Calculated properties

Formula & Space group & Case & Theory & Remark & Result \\
\hline
NbZrCN & P3m1 & Pb_{Zr} (site 3 of 3), 1 in 12 & r2SCAN & - & lattice constant a 3.138 Å; lattice constant c 16.74 Å; mean distance from the doped site to its 6 nearest neighbours 2.467 Å; change in volume per atom 1.076 % \\
Hg2NiTeO6 & R-3 & neutral Hg vacancy, 40-atom cell & HSE06 & not the ground state & theoretical widest gap near the Fermi level 1.278 eV; theoretical gap between filled and empty levels 0.103 eV; net spin moment of the cell 10 μB; largest spin moment on one atom 1.847 μB \\
SrAg6Zn6 & C2/m & neutral Zn vacancy (site 1 of 2), 26-atom cell, from the pure elements & GAM & doubtful: it includes the strain energy of another functional's geometry & defect formation energy 1.09 eV \\
ordered ScSe0.75S0.25 & Cmmm & neutral Va_{Se} (site 1 of 2), 32-atom cell & PBEsol & - & density of states within about 0.4 eV of the Fermi level 0.508 states/eV per atom \\
W5V4 & I4/mmm & - & PBEsol & - & energy of formation -0.08 eV per atom \\
V3NbTa2Ge4 & Amm2 & - & r2SCAN & - & mean distance from V to its 6 nearest neighbours 2.588 Å \\
Ge4Si5C3 & P3m1 & neutral Va_{C} (site 2 of 3), 36-atom cell & v2-sregTM & - & density of states within about 0.4 eV of the Fermi level 0.245 states/eV per atom \\
In2Mg2Ca2Ba & R-3m & Pb_{In}, 1 in 8 & vdW-DF-C09 & doubtful: it includes the strain energy of another functional's geometry & substitution energy -0.45 eV \\
Zn5Hf4Sc & P4/mmm & - & HSE06 & - & density of states within about 0.2 eV of the Fermi level 0.356 states/eV per atom \\
In5Pt & Fmmm & Sn_{In} (site 2 of 3), 1 in 20 & HSE06 & doubtful & substitution energy 0.34 eV \\
ordered KInAs0.75P0.25 & P1 & - & PBEsol & doubtful: it relaxed to a cell whose proportions differ from the given one's by over 8% & hole mass (harmonic mean over directions) 0.782 m_e; highest zone-centre vibration of the computed cell 251.5 cm⁻¹; energy of mixing from KInP and KInAs in the C2/m structure 1.190 meV/atom \\
MgCdZn4S6 & P3m1 & neutral S vacancy (site 4 of 6), 36-atom cell, from the pure elements & r2SCAN & - & defect formation energy 4.30 eV \\